Within PBEsol on r2SCAN+rVV10 geometries, a wurtzite AlN(0001) thin-film capacitor with its top and bottom Al(111) electrodes shorted together (12 cation layers thick, fcc Al strained to match the film, abrupt interfaces, single domain) (remark: the same calculation in HSE06 missed its lab check; an electrode reconstructed) is found to have an electron barrier (interface that the polarization points away from) of 1.80 eV, an electron barrier (interface that the polarization points toward) of 1.90 eV, a hole barrier (interface that the polarization points away from) of 2.42 eV and a hole barrier (interface that the polarization points toward) of 2.33 eV.